First-principles data

| Formula | Case | Method | Remark | Electron affinity from the bulk CBM, averaged over both surfaces [eV] |
|---|---|---|---|---|
| isolated slab with 8 metal-atom layers built from bulk P21/c HfO₂ in the (111) orientation | after in-plane lattice relaxation, areas referred to the as-cut slab, bare surfaces | r2SCAN+rVV10 | not checked against measurements; the k-mesh can miss a band edge | 2.82 |